First-principles data

formula  space group  functional  remark  result
Sn2Hf3GeSi2O16  Pmm2, No. 25  MACE-MPA-0 (machine-learned potential)  -  isotropic shear modulus μ (Hill approximation) 102.1 GPa; Young's modulus (Voigt–Reuss–Hill average) 262.8 GPa; Γ-point frequency of the computational cell's topmost phonon branch 850.4 1/cm; energy relative to the composition-weighted average of SnGe2SiO8 and SnHf2SiO8 in their Imm2 forms 13.98 meV per atom
In3GaPAs2Sb  Pm  MACE-MPA-0 (machine-learned potential)  -  isotropic shear modulus μ (Hill approximation) 22.49 GPa; Young's modulus (Voigt–Reuss–Hill average) 59.09 GPa; Γ-point frequency of the computational cell's topmost phonon branch 298.4 1/cm; energy relative to the composition-weighted average of Ga4PAs2Sb and In4PAs2Sb in their Pm forms -6.636 meV per atom; Poisson's ratio (Hill) 0.314; empirical Vickers hardness estimate 3.396 GPa
ordered In0.2Al0.8Sb  Imm2, No. 44  PET-OMat-S (machine-learned potential)  -  isotropic shear modulus μ (Hill approximation) 25.25 GPa; Young's modulus (Voigt–Reuss–Hill average) 63.86 GPa; Poisson's ratio (Hill) 0.265; empirical Vickers hardness estimate 3.812 GPa; polycrystalline longitudinal elastic wave velocity vl 4.234 km s⁻¹; polycrystalline shear wave velocity 2.395 km s⁻¹
ordered Sn0.5Ge1.5SiN4  Pm, No. 6  PET-MAD-S 1.6 (machine-learned potential)  -  isotropic shear modulus μ (Hill approximation) 80.88 GPa; Young's modulus (Voigt–Reuss–Hill average) 211.4 GPa; Poisson's ratio (Hill) 0.307; empirical Vickers hardness estimate 12.21 GPa; polycrystalline longitudinal elastic wave velocity vl 7.715 km s⁻¹; polycrystalline shear wave velocity 4.070 km s⁻¹
Rb2KScH6 (rubidium potassium scandium hydride)  Fm-3m, No. 225  PET-MAD-S 1.6 (machine-learned potential)  -  isotropic shear modulus μ (Hill approximation) 16.62 GPa; Young's modulus (Voigt–Reuss–Hill average) 39.31 GPa; elastic constant C11 51.28 GPa; elastic constant C12 5.32 GPa; elastic constant C44 13.35 GPa; Poisson's ratio (Hill) 0.182
ordered Bi2P2Te1.5S1.5  P2/m, No. 10  SevenNet-l3i5 (machine-learned potential)  doubtful: it relaxed to a cell whose proportions differ from the given one's by over 8%  isotropic shear modulus μ (Hill approximation) 8.40 GPa; Young's modulus (Voigt–Reuss–Hill average) 21.82 GPa; Γ-point frequency of the computational cell's topmost phonon branch 480.0 1/cm
BNbS4  I41/amd, No. 141  MACE-MPA-0 (machine-learned potential)  -  isotropic shear modulus μ (Hill approximation) 34.64 GPa; Young's modulus (Voigt–Reuss–Hill average) 92.83 GPa; elastic constant C11 133.9 GPa; elastic constant C12 48.01 GPa; elastic constant C13 73.70 GPa; elastic constant C33 276.1 GPa
ordered Sn0.5Ge0.2Si0.3  R3m, No. 160  MACE-MPA-0 (machine-learned potential)  -  isotropic shear modulus μ (Hill approximation) 16.84 GPa; Young's modulus (Voigt–Reuss–Hill average) 45.89 GPa; elastic constant C11 77.83 GPa; elastic constant C12 41.96 GPa; elastic constant C13 41.84 GPa; elastic constant C33 97.15 GPa
Zr-Cu-Au-Pb compound Zr3Cu3AuPb2  P-62m, No. 189  SevenNet-l3i5 (machine-learned potential)  -  isotropic shear modulus μ (Hill approximation) 20.99 GPa; Young's modulus (Voigt–Reuss–Hill average) 58.52 GPa; elastic constant C11 114.7 GPa; elastic constant C12 83.34 GPa; elastic constant C13 76.26 GPa; elastic constant C33 127.7 GPa
RhCo4  I4/m  PET-OMat-S (machine-learned potential)  -  isotropic shear modulus μ (Hill approximation) 83.01 GPa; Young's modulus (Voigt–Reuss–Hill average) 208.7 GPa; elastic constant C11 233.5 GPa; elastic constant C12 83.46 GPa; elastic constant C13 113.9 GPa; elastic constant C33 200.4 GPa
Bi3SbS6  Cm, No. 8  PET-OMAD-S+D3(BJ) (machine-learned potential)  -  isotropic shear modulus μ (Hill approximation) 22.17 GPa; Young's modulus (Voigt–Reuss–Hill average) 56.97 GPa; Γ-point frequency of the computational cell's topmost phonon branch 299.0 1/cm; Poisson's ratio (Hill) 0.285
ordered Al0.5Ga0.5As0.25P0.25Sb0.5  Pm, No. 6  PET-OMat-S (machine-learned potential)  -  isotropic shear modulus μ (Hill approximation) 32.33 GPa; Young's modulus (Voigt–Reuss–Hill average) 80.99 GPa; Γ-point frequency of the computational cell's topmost phonon branch 360.8 1/cm; energy relative to the composition-weighted average of AlGaPSb and AlGaAsSb in their Pm forms 2.591 meV per atom; Poisson's ratio (Hill) 0.252; empirical Vickers hardness estimate 4.882 GPa